Computed values

formula & space group & system & theory & remark & result \\
\hline
monoclinic Bi$_{2}$Se$_{3}$ (dibismuth triselenide) & C2/m, no. 12 & valence-band holes & r2SCAN + spin-orbit coupling & The undoped crystal's own electrons and holes change the coefficient by 10 μV/K or more up to 10¹⁹ per cm³ at 600 K and up to 10²⁰ at 900 K, and the second set's often at heavier doping and lower temperature too. Those values, of which some even have their sign reversed, hang on the gap, and on giving electrons and holes the same relaxation time. r2SCAN usually makes a gap too narrow. HSE06 gives these bands a gap of 0.57 eV & Seebeck coefficient at 900 K (doping 1e+18 per cm³) -99 μV/K; Seebeck coefficient at 900 K (doping 1e+19 per cm³) 34 μV/K; Seebeck coefficient at 900 K (doping 1e+20 per cm³) 299 μV/K; Seebeck coefficient at 900 K (doping 1e+21 per cm³) 138 μV/K \\
cubic AuIn$_{5}$S$_{8}$ & F-43m, no. 216 & electron carriers & HSE06 + spin-orbit coupling & - & Seebeck coefficient at 900 K (doping 1e+18 per cm³) -230 μV/K; Seebeck coefficient at 900 K (doping 1e+19 per cm³) -182 μV/K; Seebeck coefficient at 900 K (doping 1e+20 per cm³) -66 μV/K \\
triclinic Y$_{2}$GeO$_{4}$(CO$_{3}$) & P-1, no. 2 & electron carriers & HSE06 + spin-orbit coupling & - & Seebeck coefficient at 900 K (doping 1e+18 per cm³) -590 μV/K; Seebeck coefficient at 900 K (doping 1e+19 per cm³) -393 μV/K; Seebeck coefficient at 900 K (doping 1e+20 per cm³) -208 μV/K; Seebeck coefficient at 900 K (doping 1e+21 per cm³) -83 μV/K \\
alumotantite (aluminum orthotantalate) & - & valence-band holes & r2SCAN + spin-orbit coupling & - & Seebeck coefficient at 900 K (doping 1e+18 per cm³) 818 μV/K; Seebeck coefficient at 900 K (doping 1e+19 per cm³) 620 μV/K; Seebeck coefficient at 900 K (doping 1e+20 per cm³) 422 μV/K; Seebeck coefficient at 900 K (doping 1e+21 per cm³) 231 μV/K \\
tetragonal SrCaMo$_{2}$O$_{8}$ & I-4m2, no. 119 & electron carriers & r2SCAN + spin-orbit coupling & - & Seebeck coefficient at 900 K (doping 1e+18 per cm³) -666 μV/K; Seebeck coefficient at 900 K (doping 1e+19 per cm³) -468 μV/K; Seebeck coefficient at 900 K (doping 1e+20 per cm³) -274 μV/K; Seebeck coefficient at 900 K (doping 1e+21 per cm³) -103 μV/K \\
monoclinic Ca[B(OH)$_{4}$]$_{2}$·2H$_{2}$O & P2/c, no. 13 & electron carriers & r2SCAN + spin-orbit coupling & - & Seebeck coefficient at 900 K (doping 1e+18 per cm³) -560 μV/K; Seebeck coefficient at 900 K (doping 1e+19 per cm³) -363 μV/K; Seebeck coefficient at 900 K (doping 1e+20 per cm³) -177 μV/K \\
orthorhombic La$_{3}$SbS$_{6}$ & Cmc2$_{1}$, no. 36 & electron carriers & HSE06 + spin-orbit coupling & - & Seebeck coefficient at 900 K (doping 1e+18 per cm³) -702 μV/K; Seebeck coefficient at 900 K (doping 1e+19 per cm³) -504 μV/K; Seebeck coefficient at 900 K (doping 1e+20 per cm³) -306 μV/K; Seebeck coefficient at 900 K (doping 1e+21 per cm³) -116 μV/K \\
monoclinic Ag$_{2}$As$_{3}$ & C2/m, no. 12 & valence-band holes & r2SCAN + spin-orbit coupling & The undoped crystal's own electrons and holes change the coefficient by 10 μV/K or more up to 10¹⁹ per cm³ at 600 K and up to 10²⁰ at 900 K, and the second set's often at heavier doping and lower temperature too. Those values, of which some even have their sign reversed, hang on the gap, and on giving electrons and holes the same relaxation time. r2SCAN usually makes a gap too narrow. HSE06 gives these bands a gap of 0.75 eV & Seebeck coefficient at 900 K (doping 1e+18 per cm³) -133 μV/K; Seebeck coefficient at 900 K (doping 1e+19 per cm³) -30 μV/K; Seebeck coefficient at 900 K (doping 1e+20 per cm³) 283 μV/K; Seebeck coefficient at 900 K (doping 1e+21 per cm³) 130 μV/K \\
triclinic C$_{2}$H$_{18}$N$_{8}$O$_{8}$P$_{2}$ & P-1, no. 2 & electron carriers & HSE06 + spin-orbit coupling & - & Seebeck coefficient at 900 K (doping 1e+18 per cm³) -670 μV/K; Seebeck coefficient at 900 K (doping 1e+19 per cm³) -473 μV/K; Seebeck coefficient at 900 K (doping 1e+20 per cm³) -281 μV/K; Seebeck coefficient at 900 K (doping 1e+21 per cm³) -123 μV/K \\
orthorhombic In$_{2}$GeS$_{4}$ & Pnma, no. 62 & electron carriers & HSE06 + spin-orbit coupling & - & Seebeck coefficient at 900 K (doping 1e+18 per cm³) -485 μV/K; Seebeck coefficient at 900 K (doping 1e+19 per cm³) -290 μV/K; Seebeck coefficient at 900 K (doping 1e+20 per cm³) -126 μV/K \\
γ-magnesium orthogermanate & - & valence-band holes & r2SCAN + spin-orbit coupling & - & Seebeck coefficient at 900 K (doping 1e+18 per cm³) 889 μV/K; Seebeck coefficient at 900 K (doping 1e+19 per cm³) 690 μV/K; Seebeck coefficient at 900 K (doping 1e+20 per cm³) 492 μV/K; Seebeck coefficient at 900 K (doping 1e+21 per cm³) 296 μV/K \\
rhombohedral MgZnTeSe & R3m, no. 160 & electron carriers & r2SCAN + spin-orbit coupling & - & Seebeck coefficient at 900 K (doping 1e+18 per cm³) -445 μV/K; Seebeck coefficient at 900 K (doping 1e+19 per cm³) -262 μV/K; Seebeck coefficient at 900 K (doping 1e+20 per cm³) -158 μV/K \\
orthorhombic Sr$_{3}$ZnO$_{4}$ & Cmmm, no. 65 & valence-band holes & HSE06 + spin-orbit coupling & - & Seebeck coefficient at 900 K (doping 1e+18 per cm³) 858 μV/K; Seebeck coefficient at 900 K (doping 1e+19 per cm³) 659 μV/K; Seebeck coefficient at 900 K (doping 1e+20 per cm³) 462 μV/K; Seebeck coefficient at 900 K (doping 1e+21 per cm³) 270 μV/K \\
trigonal HfSeS & P3m1, no. 156 & electron carriers & r2SCAN + spin-orbit coupling & The undoped crystal's own electrons and holes change the coefficient by 10 μV/K or more up to 10¹⁸ per cm³ at 900 K, and the second set's often at heavier doping and lower temperature too. Those values hang on the gap, and on giving electrons and holes the same relaxation time. r2SCAN usually makes a gap too narrow. HSE06 gives these bands a gap of 1.28 eV & Seebeck coefficient at 900 K (doping 1e+18 per cm³) -390 μV/K; Seebeck coefficient at 900 K (doping 1e+19 per cm³) -546 μV/K; Seebeck coefficient at 900 K (doping 1e+20 per cm³) -358 μV/K; Seebeck coefficient at 900 K (doping 1e+21 per cm³) -170 μV/K \\
SrBeF4 & P21/c & electrons & HSE06 + spin-orbit coupling & - & Seebeck coefficient at 900 K (doping 1e+18 per cm³) -557 μV/K; Seebeck coefficient at 900 K (doping 1e+19 per cm³) -360 μV/K; Seebeck coefficient at 900 K (doping 1e+20 per cm³) -174 μV/K \\
tetragonal CaZnAsF & P4/nmm, no. 129 & valence-band holes & r2SCAN + spin-orbit coupling & - & Seebeck coefficient at 900 K (doping 1e+18 per cm³) 730 μV/K; Seebeck coefficient at 900 K (doping 1e+19 per cm³) 533 μV/K; Seebeck coefficient at 900 K (doping 1e+20 per cm³) 335 μV/K; Seebeck coefficient at 900 K (doping 1e+21 per cm³) 140 μV/K \\
orthorhombic CsLi$_{2}$Cl$_{3}$ & Pbcn, no. 60 & valence-band holes & r2SCAN + spin-orbit coupling & - & Seebeck coefficient at 900 K (doping 1e+18 per cm³) 845 μV/K; Seebeck coefficient at 900 K (doping 1e+19 per cm³) 646 μV/K; Seebeck coefficient at 900 K (doping 1e+20 per cm³) 448 μV/K; Seebeck coefficient at 900 K (doping 1e+21 per cm³) 255 μV/K \\
B1 calcium monotelluride & - & electron carriers & r2SCAN + spin-orbit coupling & - & Seebeck coefficient at 900 K (doping 1e+18 per cm³) -631 μV/K; Seebeck coefficient at 900 K (doping 1e+19 per cm³) -433 μV/K; Seebeck coefficient at 900 K (doping 1e+20 per cm³) -241 μV/K; Seebeck coefficient at 900 K (doping 1e+21 per cm³) -86 μV/K \\
Bi4V2O11 & P-1 & holes & HSE06 + spin-orbit coupling & - & Seebeck coefficient at 900 K (doping 1e+18 per cm³) 773 μV/K; Seebeck coefficient at 900 K (doping 1e+19 per cm³) 574 μV/K; Seebeck coefficient at 900 K (doping 1e+20 per cm³) 376 μV/K; Seebeck coefficient at 900 K (doping 1e+21 per cm³) 181 μV/K \\
HgCdTe2 & Pmn21 & electrons & r2SCAN + spin-orbit coupling & The undoped crystal's own electrons and holes change the coefficient by 10 μV/K or more up to 10¹⁸ per cm³ at 600 K and up to 10¹⁸ at 900 K, and the second set's often at heavier doping and lower temperature too. Those values hang on the gap, and on giving electrons and holes the same relaxation time. r2SCAN usually makes a gap too narrow. HSE06 gives these bands a gap of 0.45 eV & Seebeck coefficient at 900 K (doping 1e+18 per cm³) -107 μV/K; Seebeck coefficient at 900 K (doping 1e+19 per cm³) -107 μV/K \\
orthorhombic LaP$_{3}$O$_{9}$ (lanthanum polyphosphate) & C222$_{1}$, no. 20 & valence-band holes & HSE06 + spin-orbit coupling & - & Seebeck coefficient at 900 K (doping 1e+18 per cm³) 788 μV/K; Seebeck coefficient at 900 K (doping 1e+19 per cm³) 590 μV/K; Seebeck coefficient at 900 K (doping 1e+20 per cm³) 391 μV/K; Seebeck coefficient at 900 K (doping 1e+21 per cm³) 188 μV/K \\
BaTi(PO4)2 & C2/m & holes & HSE06 + spin-orbit coupling & - & Seebeck coefficient at 900 K (doping 1e+18 per cm³) 802 μV/K; Seebeck coefficient at 900 K (doping 1e+19 per cm³) 604 μV/K; Seebeck coefficient at 900 K (doping 1e+20 per cm³) 406 μV/K; Seebeck coefficient at 900 K (doping 1e+21 per cm³) 210 μV/K \\
orthorhombic ZrOF$_{2}$ (zirconium oxydifluoride) & Pca2$_{1}$, no. 29 & electron carriers & HSE06 + spin-orbit coupling & - & Seebeck coefficient at 900 K (doping 1e+18 per cm³) -849 μV/K; Seebeck coefficient at 900 K (doping 1e+19 per cm³) -650 μV/K; Seebeck coefficient at 900 K (doping 1e+20 per cm³) -452 μV/K; Seebeck coefficient at 900 K (doping 1e+21 per cm³) -253 μV/K \\
monoclinic BiRe$_{2}$O$_{6}$ & C2/c, no. 15 & valence-band holes & r2SCAN + spin-orbit coupling & The undoped crystal's own electrons and holes change the coefficient by 10 μV/K or more up to 10²¹ per cm³ at 300 K, up to 10²¹ at 600 K and up to 10²¹ at 900 K, and the second set's often at heavier doping and lower temperature too. Those values, of which some even have their sign reversed, hang on the overlap, and on giving electrons and holes the same relaxation time. r2SCAN can close a real gap. HSE06 gives these bands no gap & Seebeck coefficient at 900 K (doping 1e+18 per cm³) -11 μV/K; Seebeck coefficient at 900 K (doping 1e+19 per cm³) -11 μV/K; Seebeck coefficient at 900 K (doping 1e+20 per cm³) -12 μV/K; Seebeck coefficient at 900 K (doping 1e+21 per cm³) -18 μV/K \\